DFT results

Ba3ZnO4 [Cmmm] was studied in r2SCAN meta-GGA, where its hole effective mass m$_{h}$* harmonically averaged over directions equals 0.855 m_e and its highest phonon frequency at q = 0 for the cell used in the calculation equals 462.8 cm^-1.